1. LuCo$_3$Ge$_2$ in P6/mmm: DFT-PBE formation energy per atom -0.45 eV/atom
2. MnCoRhIr in P4/mmm: DFT (r2SCAN) formation energy per atom -0.17 eV/atom
3. Fe$_4$Co$_2$BP$_2$ in Amm2: DFT (r2SCAN) formation energy per atom -0.30 eV/atom
4. Ba2YBiO6 in R-3: DFT (r2SCAN) formation energy per atom -2.67 eV/atom
5. Ca$_3$NTe in Pm$\bar{3}$m: DFT-PBE formation energy per atom -1.03 eV/atom
6. Cs$_2$Cd$_6$Te$_7$ in P$\bar{3}$: r²SCAN+rVV10 formation energy per atom -0.69 eV/atom
7. LiPrMg$_4$Bi$_4$ in P3m1: DFT (r2SCAN) formation energy per atom -0.54 eV/atom
8. Re$_2$Be$_2$C$_3$ in P6$_3$/mmc: DFT (r2SCAN) formation energy per atom 0.18 eV/atom
9. tetraphosphorus octaoxide in C2/c: DFT (r2SCAN) formation energy per atom -1.91 eV/atom
10. Fe$_3$CrO$_6$ in Pna2$_1$: r²SCAN+U formation energy per atom -1.84 eV/atom
11. Li$_2$ScTl in F$\bar{4}$3m: DFT (r2SCAN) formation energy per atom -0.26 eV/atom
12. PtVO$_4$ in I4$_1$md: r²SCAN+rVV10 formation energy per atom -1.70 eV/atom
13. GdYbLuO$_4$ in Pmc2$_1$: DFT (r2SCAN) formation energy per atom -3.59 eV/atom
14. La$_3$Gd$_3$AuBi$_2$ in P$\bar{6}$2m: DFT (r2SCAN) formation energy per atom -0.83 eV/atom
15. α-nitrate of potash in Pnma: DFT-PBE formation energy per atom -1.01 eV/atom [expt.: formation enthalpy = -117.76 kcal/mol, or -1.0213 eV/atom (niter, 298 K)]
16. Co$_2$PdPt in I$\bar{4}$: DFT (r2SCAN) formation energy per atom -0.01 eV/atom
17. Y2U2S3 in R-3m: DFT (r2SCAN) formation energy per atom -1.78 eV/atom
18. La2MnTcO6 in P21/c: r²SCAN+U formation energy per atom -2.93 eV/atom
19. orthorhombic CsPbBr3 in Pnma: DFT (r2SCAN) formation energy per atom -1.50 eV/atom
20. Sc$_5$Ni$_2$Si in I4/mcm, no spin: DFT-PBE formation energy per atom -0.49 eV/atom
21. TmFeNi$_3$B$_4$ in Pmn2$_1$: DFT-PBE formation energy per atom -0.46 eV/atom
22. sodium auride in Fd$\bar{3}$m: DFT-PBE formation energy per atom -0.29 eV/atom
23. LaRhAs in I41md: DFT (r2SCAN) formation energy per atom -1.29 eV/atom
24. HfSi$_3$C$_4$ in P3m1: DFT-PBE formation energy per atom -0.12 eV/atom